Computed values

Crystal & Symmetry & Functional & K-site bond length averaged over the 4 nearest neighbours [Å] \\
\hline
monoclinic potassium metaniobate & C2/m & PBEsol & 2.583 \\